Task: estimate the r²SCAN result for Sc4Bi2AsP in P2/m.
Answer: B0 79 GPa

Task: estimate the r2SCAN+rVV10 result for C₁₄H₁₂Co₃N₂O₁₂ in P1̄.
Answer: electron effective mass along an axis tilted 5 degrees from [111] 2.7 mₑ, electron effective mass along an axis tilted 6 degrees from [111̄] 3.4 mₑ and electron effective mass along an axis tilted 10 degrees from [11̄0] 31 mₑ

Q: What does r2SCAN+rVV10 give for TlYIn₂I₆ in R3?
A: The average Tl Bader charge is 0.62 e, the average Y Bader charge is 1.97 e, the average In Bader charge is 0.66 e and the average I Bader charge is -0.65 e.

Q: What does r²SCAN give for HfCo₂Au in P4/mmm?
A: The intensity reflection coefficient at 450 nm is 58 %, the intensity reflection coefficient at 550 nm is 60 %, the intensity reflection coefficient at 633 nm is 59 % and the intensity reflection coefficient at 650 nm is 59 %.

Task: estimate the r²SCAN result for La₆PdAg in I4/mmm.
Answer: volume 32.0 Å^3/atom

Task: estimate the r²SCAN result for La₃SbO₇ in P1̄.
Answer: distance between the nearest antimony and oxygen atoms 1.97 Å and distance between the nearest lanthanum and oxygen atoms 2.32 Å

Q: What does r2SCAN+U+rVV10 give for K₃CrBr₆ in P2₁/c?
A: The distance between the nearest chromium and bromine atoms is 2.52 Å and the distance between the nearest potassium and bromine atoms is 3.13 Å.

Q: What does r2SCAN+rVV10 give for SrPbSiS₄ in P2₁/m?
A: The CBM effective mass is 0.90 mₑ.